Calculated properties

Calculations on Cs2TlCl3 [Immm] with HSE06 yield a longest Cs–neighbour distance in the first coordination sphere of 3.550 angstrom.
Calculations on Heusler ZrPd2Al [Fm-3m] with r2SCAN yield a mean atomic volume of 16.6 Å^3/atom.
Calculations on TiPt4Al [Cmmm] with PBEsol+DMFT yield a largest local d moment surviving at long times in the paramagnet of 0.091 μ_B, an instantaneous d-shell moment (maximum over sites) of 1.527 μ_B and a ratio of the quasiparticle effective mass to the band mass of 1.042.
Calculations on Li3NbO4 [I4/mmm] (P = 1.5 GPa) with PBEsol yield a lowest zone-center optical phonon frequency (negative if imaginary) of -101.7 cm⁻¹.
Calculations on NaSr2InI6 [R3] with GAM yield a hole effective mass (harmonic mean over directions) of 4.674 mₑ.
Calculations on Ti3AlB [Pm-3m] with HSE06 yield a mean atomic volume of 15.2 Å^3/atom.
Calculations on LiSnAs [R-3m] with r2SCAN+rVV10 yield a lowest zone-center optical phonon frequency (negative if imaginary) of 60.96 cm⁻¹.
With MACE-MPA-0+D3(BJ) (machine-learned potential), we obtain for ordered InSe0.5S0.5 [Cm] (uniaxially strained by +2% along [010]) an energy relative to the unstrained structure of 1.696 meV atom⁻¹ and a σ_uniaxial (tensile > 0) of 1.086 GPa.
With r2SCAN, we obtain for Ta8Pd [I4/mmm] (remark: without LO-TO splitting) an ω_max(Γ) of 178 cm⁻¹.
With r2SCAN, we obtain for Ta2Mo4CrWN4 [I4mm] (remark: doubtful: the cell and its end members may not have kept one structure) a mixing energy relative to TaMo2CrN2 and TaMo2WN2 in the P4mm structure of -22.20 meV atom⁻¹.
With r2SCAN, we obtain for SrBiBO4 [C2/m] (remark: doubtful) a me* of 0.80 mₑ.
Calculations on Cs3H2F [Immm] with r2SCAN yield a cell parameter a of 4.389 angstrom, a unit-cell parameter b of 6.225 angstrom, a cell length c of 13.26 angstrom, a volumetric mass density of 3.848 g/cm^3, an average nearest-neighbor distance of 3.070 angstrom and a minimum distance from Cs to its nearest neighbors of 3.026 angstrom.
Calculations on K4Br2IClF4 [Amm2] with SevenNet-l3i5 (machine-learned potential) yield a lowest zone-center optical phonon frequency (negative if imaginary) of 36.93 cm⁻¹.
Calculations on ZrTiAg [P4/nmm] with r2SCAN+SOC yield a mean atomic volume of 19.0 Å^3/atom.
In the lab, unstrained SiC (3C, F-43m) shows an electronic permittivity of 6.52 (index squared extrapolated to zero photon energy, refractive index extrapolation). In the lab, unstrained SiC (moissanite, P63mc) shows a size of the birefringence of 0.043 (synthetic). In the lab, unstrained SiC (wurtzite, P63mc) shows a refractive index of 2.654. Calculations on 27R-SiC (-1.6% biaxial strain parallel to (0001)) with r2SCAN yield a lowest zone-center optical phonon frequency (negative if imaginary) of 103.2 cm⁻¹, a ⟨ε∞⟩ of 6.559, a long-wavelength refractive index n∞ averaged over polarisation directions of 2.561 and a refractive index difference ne − no of 0.072.
With r2SCAN, we obtain for Ba2Cu2Cd2S5 [C2/m] (-2% uniaxial strain along [001]) (remark: without LO-TO splitting) an ω_max(Γ) of 306 cm⁻¹.